Q: What does r2SCAN meta-GGA give for GeN4Nb3 in R-3m?
A: The theoretical density is 7.35 g/cm³, the cohesion energy is 6.12 eV/atom and the total DOS at the Fermi energy is 0.375 per eV per atom.

Q: What does r2SCAN meta-GGA give for SiO2 (silicon(IV) oxide) in Ia-3?
A: The elastic shear modulus is 50 GPa and the E-modulus is 113 GPa.
Experimentally, SiO2 (amorphous, vitreous silica) has a Young's modulus of 72 GPa. Experimentally, SiO2 (amorphous, vitreous) has a shear modulus of 31 GPa (298 K).

Task: estimate the evGW0 result for Be2CN4Si3 in P2_1.
Answer: calculated band gap 5.93 eV

Task: estimate the r2SCAN+rVV10 result for Cs4H4N2S in P4/mbm.
Answer: total magnetic moment per atom 0.00 Bohr magnetons per atom

Q: What does HSE06 hybrid DFT give for Cu2ZnSiS4 (CZSiS) in P2_1/c (spin-unpolarized)?
A: The calculated minimum direct energy gap is 3.00 eV and the theoretical density is 3.79 g/cm³.
When Cu2ZnSiS4 (orthorhombic, Pmn21) is measured, the density is 3.94 g/cm³. When Cu2ZnSiS4 (wurtz-stannite, Pmn21) is measured, the smallest direct gap is 3.32 eV (300 K).

Q: What does DD-RSH-CAM, as a correction to r2SCAN give for a N7SbSi6(10-10) slab in P31c?
A: The E_vac − E_VBM (DD-RSH-CAM, lowest-energy surface) is 6.01 eV and the EA (DD-RSH-CAM) is 2.04 eV.

Task: estimate the HSE06 hybrid DFT result for GeInO10TiTl3 in Pmc2_1.
Answer: mean atomic volume 12.2 Å^3/atom

Task: estimate the r2SCAN+rVV10 result for a F8NiPd(110) slab in C2 (spin-unpolarized) (remark: may be polar).
Answer: surface formation energy 0.62 J m⁻²

Q: What does r2SCAN meta-GGA give for V4C2H in P-3m1 (face: (1 0 4))?
A: The weighted surface energy of the Wulff shape is 1.56 J m⁻², the proportion of the equilibrium particle surface occupied by the dominant facet type is 53 %, the equilibrium crystal shape (ECS) flatness is 2.67, the elongation of the equilibrium crystal habit is 1, the Wulff crystal sphericity is 0.73 and the formation energy of a 5-nanometer particle is -0.367 eV/atom.

Q: What does spin-polarised G₀W₀@r2SCAN (with r2SCAN+U's spin-orbit coupling added) give for NiV2O6 (nickel(II) metavanadate) in C2/c (start: r²SCAN)?
A: The r2SCAN+G0W0 band gap with SOC is 3.63 eV, the exchange splitting of the conduction band edge from G0W0 on top of r2SCAN including spin-orbit coupling is 0.00 eV and the r2SCAN+G0W0+SOC separation between the conduction band edge and the lowest unoccupied d state is 0.00 eV.

Q: What does r2SCAN meta-GGA give for the (0001) surface of CaYO2 in R-3m (remark: on (0001), nearest to Ca)?
A: The dissociative adsorption barrier of gas-phase H2 (r2SCAN) is 0.2 eV and the DFT-r2SCAN transition-state energy for bond cleavage in H2 is 0.20 eV.

Q: What does r2SCAN meta-GGA give for InLiNiZr in F-43m?
A: The total magnetic moment per atom is 0.00 Bohr magnetons per atom.

Q: What does band alignment (HSE06, as a correction to r2SCAN+rVV10) give for the (010) facet of PbSe (lead monoselenide) in Cmcm (remark: the crystal distorts in a learned potential)?
A: The minimum band offset relative to GaAs (HSE06) is -0.68 eV, the HSE06 valence band offset (hole barrier) from GaAs at the most stable surface is -0.68 eV and the ΔE_c relative to GaAs (HSE06, most stable surface) is 0.42 eV.

Q: What does HSE06+D3 give for F2Hg2O4S in C2/c?
A: The E_form is -1.25 eV/atom.

Task: estimate the r2SCAN+U result for O26W6Y5 in P-1.
Answer: mean atomic volume 14.4 Å^3/atom

Q: What does r2SCAN+rVV10 give for GaGe2Li8S16VZn4 in P-42m?
A: The theoretical density is 2.92 g/cm³, the formation energy with respect to competing phases is 29 meV/atom and the cohesion energy is 3.72 eV/atom.

Task: estimate the r2SCAN+rVV10 result for IrO6Sr3 in R-3.
Answer: elastic shear modulus 34 GPa and E-modulus 91 GPa

Q: What does r2SCAN meta-GGA give for HfZrF8 in C2?
A: The elastic shear modulus is 84 GPa and the E-modulus is 211 GPa.

Q: What does r2SCAN, against HSE06's band edges give for C on the N site in AlGaN2 in F-43m?
A: The donor ionization energy is 3.29 eV, the acceptor energy level E_A measured from the top of the valence band is 1.44 eV, the distance of the deepest charge transition level from the closer band edge is 1.44 eV, the defect luminescence band maximum is 2.10 eV and the classical barrier for nonradiative carrier capture is 2.18 eV.

Q: What does HSE06 hybrid DFT give for Ca3Li4N6Si2 in C2/m?
A: The calculated minimum direct energy gap is 4.03 eV.

Q: What does r2SCAN+U give for Cs4Mo4NO31S8 in P1?
A: The calculated E_gap with SO coupling is 1.48 eV.

Task: estimate the r2SCAN meta-GGA result for RbLiMn2As2 in P4/nmm.
Answer: weighted surface energy of the Wulff shape 0.18 J m⁻², proportion of the equilibrium particle surface occupied by the dominant facet type 82 %, equilibrium crystal shape (ECS) flatness 8.16, elongation of the equilibrium crystal habit 1 and Wulff crystal sphericity 0.48

Q: What does r2SCAN meta-GGA give for the (011) surface of Bi8In3IrTa3SbO28 in P1 (remark: may be polar)?
A: The surface formation energy is 0.87 J m⁻².

Q: What does HSE06 hybrid DFT give for Cr5S9 in R-3m?
A: The calculated band gap is 0.00 eV.